| Crystal | Space group | Case | Functional | Remark | Computed band gap [eV] | experiment |
|---|---|---|---|---|---|---|
| AuCoS2 | P63/mmc | - | HSE06 hybrid DFT | - | 1.29 | - |
| Mg2CdHgZn2Te6 | P2 | -2.4% biaxial strain in the (001) plane | DFT-LDA | - | 0.18 | - |
| Cs3Au2Br | Immm | - | r²SCANh | - | 3.35 | - |
| AgAl5 | C2/m | - | HSE12s | - | 0.00 | - |
| ordered In2STe0.5Se1.5 | P1 | - | r2SCAN meta-GGA | - | 1.28 | - |
| MgBeSnPbP2As2 | P1 | - | HSE06 hybrid DFT | - | 0.69 | - |
| HgGa4P4Te | R3m | -1.2% biaxial strain in the (0001) plane | DFT-LDA | - | 0.00 | - |
| Hf4RhAg | P4/mmm | - | HSE06 hybrid DFT | - | 0.00 | - |
| FrK2H3 | P-3m1 | - | DD-r²SCANH | - | 4.83 | - |
| Ca4AsSbO | I4mm | +0.8% biaxial strain in the (100) plane | HSE12s | - | 1.80 | - |
| Ti8Mo2NiPd | I4/mmm | - | r2SCAN meta-GGA | - | 0.00 | - |
| SrPb2Br5Cl | Cm | - | B1WC | - | 4.35 | - |
| TiAsPO6F2 | P3m1 | - | HSE06+D3 | - | 4.16 | - |
| MoW2N3 | R32 | - | DFT-LDA | - | 0.00 | - |
| ordered Zr0.5Ti0.5Te2 | C2/m | at 2 GPa | HSE06+D3(BJ) | - | 0.00 | - |
| BaMg2P2O8 | P-3 | - | HSE06 hybrid DFT | - | 6.63 | - |
| ordered Mg0.2Zn0.8Se0.4Te0.6 | I-4m2 | +1.2% uniaxial strain along [001] | HSE06 hybrid DFT | - | 2.05 | - |
| NaAgSe | Cmme | - | TASK | - | 3.36 | - |
| CsBrF2 | R-3m | -1.5% biaxial strain in the (0001) plane | RS-DDH | - | 6.71 | - |
| Al6As5Sb | C222 | - | TASK | - | 2.18 | - |
| Y2PdRh | P4/mmm | - | HSE06 hybrid DFT | - | 0.00 | - |
| TiAs | P63/mmc | at 7.5 GPa | HSE06 hybrid DFT | - | 0.00 | - |
| BaSr2ZnSi2O8 | P-3m1 | -1.5% biaxial strain in the (11-20) plane | DD-r²SCANH | - | 8.19 | - |
| LaMoN3 | Pmc21 | +1.6% uniaxial strain along [010], other dimensions held | mTASK | - | 1.31 | - |
| Ni6Ge2Si | P-6 | - | HSEsol | doubtful: it relaxed to a cell whose proportions differ from the given one's by over 8% | 0.00 | - |
| ScNbV4 | F-43m | - | HSE06 hybrid DFT | - | 0.00 | - |
| Zn2SnSiAs4 | I-42m | at 1 GPa | TASK | - | 0.80 | - |
| InGaAl2Sb4 | P-4m2 | - | HSE06 hybrid DFT | - | 1.15 | - |
| CuHg2GaTe2SeS | P1 | - | HSE06 hybrid DFT | - | 0.68 | - |
| Be3ZnSeTe3 | Pm | -2% biaxial strain in the (100) plane | HSE06 hybrid DFT | - | 2.13 | - |
| Ba4MgS5 | R-3m | - | DFT (PBEsol) | - | 1.88 | - |
| chalcopyrite CuAlS2 | - | - | HISS | - | 3.63 | band gap = 3.5 eV (chalcopyrite, direct) |